Calculated properties

compound & space group & case & theory & remark & result & measured \\
\hline
SnGa₄O₇ & #7 & - & r2SCAN & doubtful & hole mass (harmonic mean over directions) 2.194 m_e & - \\
K₂NaUI₆ & #225 & - & PBEsol & doubtful & hole mass (harmonic mean over directions) 4.814 m_e & - \\
CaNiO₂ & #123 & - & LDA+U & - & hole mass (harmonic mean over directions) 1.043 m_e; largest spin moment on one atom 1.650 μB & - \\
Zn3Al2O6 & R3m & - & r2SCAN & - & hole mass (harmonic mean over directions) 1.383 m_e; shear modulus (Hill average) 57.75 GPa; Young's modulus (Hill average) 156.9 GPa; elastic constant C11 261.6 GPa; elastic constant C12 162.8 GPa & - \\
chalcopyrite CuGaS₂ & #122 & uniaxial [100] strain of +1.5% & PBEsol & - & hole mass (harmonic mean over directions) 0.341 m_e; energy relative to the unstrained cell 0.795 meV/atom; uniaxial stress, positive in tension 0.986 GPa & unstrained CuGaS2 (chalcopyrite, I-42d): hole mass 0.69 m_e \\
Tl₂SeCl₄Br₂ & #139 & (001) biaxial strain, ε = -3% & HSE06 & doubtful & hole mass (harmonic mean over directions) 2.555 m_e & - \\
BaPbSnO₄ & #36 & - & r2SCAN & - & hole mass (harmonic mean over directions) 1.360 m_e & - \\
LaTiNbO₆ & #163 & - & TM & doubtful & hole mass (harmonic mean over directions) 0.956 m_e & - \\
C₁₆F₈I₂ & #14 & at p = 6 GPa & r2SCAN+D3(BJ) & doubtful & hole mass (harmonic mean over directions) 1.730 m_e & - \\
C₉H₉ClO₃ & #4 & at p = 1 GPa & LDA & - & hole mass (harmonic mean over directions) 2.233 m_e & - \\
K₂Rb₂TeSe & #74 & - & PBEsol & doubtful & hole mass (harmonic mean over directions) 3.725 m_e & - \\
C₇H₄F₂Se & #11 & at p = 0.5 GPa & r2SCAN+D3(BJ) & doubtful: the cell isn't fully relaxed & hole mass (harmonic mean over directions) 4.691 m_e & - \\